compound; system; method; remark; reaction energy, ΔE [eV]
regular silicon–oxygen bond near the interface of nitrided SiO₂ on silicon(001); 0.9 Å into the amorphous SiO2 from interface 1, total charge 0, reaction: among the atoms of Si-O + HF, a step that breaks F-H and forms Si-F and O-H; HSE06 hybrid DFT; "one path at one site in one model; not checked against measurements"; 1.09
an As dangling bond (backed by two Ga and one Al) near the interface of Al2O3 on As-terminated GaAs(001); 1.0 Å into the GaAs from interface 2, the lower As-terminated (001) face of GaAs against Al2O3, total charge -1, reaction: As-H + H in a bond of the channel → bare As + H2; r2SCAN meta-GGA; "one path at one site in one model; the bonds that change differ from those named; not checked against measurements"; -0.09
Ga dangling bond back-bonded to three N atoms near the interface of SiO₂ on the polar faces of GaN; 0.7 Å into the GaN from interface 1, the Ga face, (0001), of GaN against SiO2, total charge 0, reaction: among the atoms of Ga• + H2S, a step that breaks Ga-O, Ga-O and S-H and forms Ga-H and Ga-S; HISS; "one path at one site in one model; not checked against measurements"; -1.31
ordinary Hf–O bond near the interface between the HfO₂ film and the Ge(001) surface; 1.8 Å into the amorphous HfO2 from interface 1, the upper (001) face of Ge against HfO2, total charge 0, reaction: among the atoms of Hf-O + HF, a step that breaks O-Hf, O-Hf, O-Hf, O-Hf, Hf-O and O-H and forms O-Hf and O-H; HISS; "one path at one site in one model; not checked against measurements"; -0.70